Simulation summary

We ran r2SCAN meta-GGA on V_O near the interface of SiO2 on Si0.75Ge0.25(001), Si0.75Ge0.25 lattice-matched in plane to Si (2.0 Å into the amorphous SiO2 from interface 1, total charge 0, reaction: Si-Si + NH3 → Si-NH2 + H-Si) (remark: one path at one site in one model; an end point may not be fully relaxed; may include a change elsewhere in the stack; not checked against measurements) and found that its energy of the reaction-path starting point relative to the neutral site and NH3 at infinite separation is -0.04 eV.